At the GLLB-SC level, NaCO2 [P21/c] (remark: doubtful) shows a harmonic mean of the directional hole effective masses of 3.109 m₀. At the DFT-PBE level, GaAlN2 [Pmn21] (+2.4% uniaxial strain along [100]) shows a harmonic mean of the directional hole effective masses of 0.587 m₀, an E_strain of 5.672 meV per atom and a uniaxial stress (tension positive) of 6.820 GPa. At the DFT-PBEsol level, a 2D sheet of MgI2 shows a harmonic mean of the directional hole effective masses of 0.568 m₀. At the AM05 level, HfSi2O6 [C222] (remark: doubtful) shows a harmonic mean of the directional hole effective masses of 2.323 m₀. According to rVV10, Na2AgSbBr6 [Fm-3m] has a harmonic mean of the directional hole effective masses of 0.316 m₀. According to revPBE+D3, MgCd3Zn3O7 [Cm] (remark: doubtful) has a harmonic mean of the directional hole effective masses of 0.379 m₀. According to DFT-PBE, NaCa2Nb3O10 [P4/mmm] (remark: doubtful) has a harmonic mean of the directional hole effective masses of 2.397 m₀. At the DFT-PBE level, Na2HfMoO6 [R3] (remark: doubtful) shows a harmonic mean of the directional hole effective masses of 3.202 m₀. At the mBJ level, Pb3Sn2O7 [Cmcm] shows a harmonic mean of the directional hole effective masses of 2.598 m₀. At the revPBE level, Pb6S5Se [P-3m1] (remark: doubtful) shows a harmonic mean of the directional hole effective masses of 0.152 m₀. At the DFT (LDA) level, Mg2SnS4 [Pnma] (-1.2% uniaxial strain along [010]) shows a harmonic mean of the directional hole effective masses of 0.926 m₀. According to PBE+D3, Mg2GeSiN4 [P21] has a harmonic mean of the directional hole effective masses of 1.592 m₀. At the DFT-PBE level, matlockite-type BaFI [P4/nmm] (-1.5% uniaxial strain along [110]) (remark: doubtful) shows a harmonic mean of the directional hole effective masses of 1.014 m₀. According to DFT-PBEsol, alpha-AlF3 [R-3c] (remark: doubtful) has a harmonic mean of the directional hole effective masses of 4.960 m₀. According to DFT-PBEsol, Zn2GeSiN4 [Pc] (+2.25% biaxial strain in the (001) plane, other dimensions held) has a harmonic mean of the directional hole effective masses of 1.099 m₀ and an average in-plane normal stress (+ tensile, − compressive) of 9.599 GPa. At the mBJ level, Na2Zn2O3 [P21/c] shows a harmonic mean of the directional hole effective masses of 1.273 m₀.